Within HSE06, a Cuᵢ center in HfZrO₄ (space group No. 4) (an ordered alloy) (remark: a lower state may be missing; the carriers may be the host's own; less sure for a partly filled d or f shell; the host's gap may be too narrow; this method missed its lab check) is found to have an E(+3/+2) - E_VBM of 0.38 eV, an E_CBM - E(+3/+2) of 5.36 eV, an E(+2/+1) - E_VBM of 2.15 eV, an E_CBM - E(+2/+1) of 3.60 eV, an E(+1/−1) - E_VBM of 4.63 eV and an E_CBM - E(+1/−1) of 1.12 eV.
Within DD-RSH-CAM, a W_{C} center in cubic diamond (C) (remark: not converged with the cell's size; spin-orbit coupling matters here, and is left out; less sure for a partly filled d or f shell) is found to have an E(0/−1) - E_VBM of 4.39 eV and an E_CBM - E(0/−1) of 1.17 eV.